Compound, Symmetry, Functional, Net magnetic moment [μB per atom]
K3AgBr4, R3m, r2SCAN+rVV10, 0.0